Simulation summary

compound; symmetry; system; functional; remark; result
Cu3 Ni1 Pt1; Imm2, orthorhombic; (110) facet, 4.2 Å thick film; r²SCAN; -; surface energy 1.7 J/m²
B2 CoFe; -; -; PBEsol+DMFT; -; "largest lasting moment of a d shell in the paramagnet 2.418 μB; largest instantaneous moment of a d shell 2.682 μB"
Bi1 C2 Ge1 Ti4; P6̄m2, hexagonal; neutral point defect Bi_Ti (site 2 of 2), 32-site supercell; HSEsol; -; density of states within about 0.4 eV of the Fermi level 0.459 states/eV per atom
Ti2Co2In; P4/mbm; (100) surface, 10.5 Å film; GGA-PBEsol; -; surface energy 2.0 J/m²
Sr4 Zn1; I4/mmm, tetragonal; -; r2SCAN+rVV10; -; calculated band gap 0.0 eV
Mo1 Ta5; P4/mmm, tetragonal; -; EAM (force field); -; lowest optical phonon at the zone centre (negative if imaginary) 70.40 cm⁻¹
C1 Mo1 N4 Nb4; P3m1, trigonal; point defect Hf_Nb (site 2 of 4), 1/16 substitution; TM; doubtful: it includes the strain energy of another functional's geometry; substitution energy -0.3 eV
Mo2 Nb3 Ru1; -; thin (010)-oriented layer, ≈14-Å-thick layer, film plane {110} in the underlying cubic frame, outermost Ru exchanged for Co; r²SCAN; doubtful; work function 4.3 eV